Computed values

Ca2Ir4InGe3 (space group P-4m2, #115) by AM05 (remark: doubtful: it includes the strain energy of another functional's geometry) -> energy of formation -0.52 eV per atom
In4As3Sb (space group P-4m2, #115) by LDA (remark: doubtful: it includes the strain energy of another functional's geometry) -> energy of formation -0.15 eV per atom